ordered W0.5Mo0.5Se2 (Pmmn), under uniaxial strain of -4.5% in the [001] direction, other dimensions fixed
functional: PBE+D3(BJ)
lowest optical-branch frequency at the BZ center (negative for an imaginary mode): 30.27 cm⁻¹

ordered NaTa0.5Nb0.5O3 (P4/m)
functional: DFT (PBE)
lowest optical-branch frequency at the BZ center (negative for an imaginary mode): -151.7 cm⁻¹

YScAlN3 (Cm)
functional: PET-OMAD-S (machine-learned potential)
lowest optical-branch frequency at the BZ center (negative for an imaginary mode): 101.1 cm⁻¹

BC2P (Pmm2)
functional: SevenNet-l3i5 (machine-learned potential)
remark: doubtful: it relaxed to a cell whose proportions differ from the given one's by over 8%
lowest optical-branch frequency at the BZ center (negative for an imaginary mode): 454.4 cm⁻¹